optB88-vdW run on Sn8As6SeS (space group Immm) (remark: doubtful: it includes the strain energy of another functional's geometry) finished: energy of mixing ΔE_mix (reference states: Sn4As3S and Sn4As3Se, both in space group Cmmm) = 0.888 meV per atom